DFT results

Crystal & Case & Method & Remark & Energy of adsorption, negative when adsorption is favorable [eV] \\
\hline
clean TiC(100) with adsorbed ZrCl$_{4}$ & molecularly adsorbed at 0.82 per nm² & vdW-DF2 & the same calculation in r2SCAN+rVV10 missed its lab check & -2.03 \\